First-principles data

| formula | symmetry | functional | energy of mixing from InGaN2 and InGaAs2 in the P-4m2 structure [meV/atom] |
|---|---|---|---|
| Ga2In2As3N | #42 | DFT-PBEsol | 87.60 |